DFT results

| crystal | space group | case | method | remark | result |
|---|---|---|---|---|---|
| monoclinic HfO2 | P21/c | W on Hf's site next to a vacancy of O, charge +2, spin 1, on the O site with 3 Hf at a mean 2.08 Å, about C1 symmetry, nucleus: O with 1 W at 2.00 Å and 2 Hf at 2.12 to 2.14 Å, 2.0 Å from the atom with the most spin | PBEsol on HSE06 geometries | the sign means little, as η is near 1 | C_Q(¹⁷O) 2.63 MHz |
| α-Al2O3 | R-3c | C on Al's site next to Zr on Al's site, charge -1, spin 1/2, about C1 symmetry, nucleus: O with 3 Al at 1.77 to 1.88 Å, 2.45 Å from the atom with the most spin | r2SCAN on HSE06 geometries | this charge is never the stable one | C_Q(¹⁷O) 3.13 MHz; ∫(ρ↑ − ρ↓) dV over the atom's Voronoi cell 0.030 electrons |